Q: What does DD-PBE0 give for N_O in a-InGaZnO4 (at an O site originally bonded to Zn at 1.96 Å, In at 2.03 Å, In at 2.08 Å, Fermi level at the conduction band minimum, against ½N2 and ½O2) (remark: a learned potential made the glass; not checked against measurements, and a related check on crystals missed; a single hole may be bound too weakly; one site in one model)?
A: The formation energy (charge 0) is 4.37 eV.

Q: What does r²SCAN on HSE06 geometries give for a hydrogen–vacancy defect pair (H_i–V_O) in sinoite (Si2N2O) (charge -2, spin 1/2, about C1 symmetry, nucleus: N with 3 Si at 1.68 to 1.89 Å, 1.89 Å from the atom with the most spin)?
A: The quadrupole coupling eQVzz/h of ¹⁴N is -1.93 MHz and the net spin on the atom (in its Voronoi cell) is 0.050 electrons.